DFT (r2SCAN) run on Re at the Σ17 (530)[001] symmetrical tilt grain boundary in body-centred cubic Mo, one impurity atom per 0.87 nm² (remark: not checked against measurements) finished: energy change on moving the solute from a substitutional site in bulk Mo to the free-surface site where cleavage leaves it = 0.20 eV
DFT (r2SCAN) run on Cl at the Mo(110)/TaN(0001) coincidence interface with Ta-terminated WC-type TaN, 1.05 nm² of interface per solute atom, surface cell ratio 15:14, relative rotation 0.4°, residual TaN strain 1.4% / -0.7% (remark: not checked against measurements; an idealized interface, with no sites tried inside the TaN; the host has moments that may be an artifact) finished: E_seg,FS (solute, bulk Mo substitutional site to TaN fracture surface, negative if bound) = -7.09 eV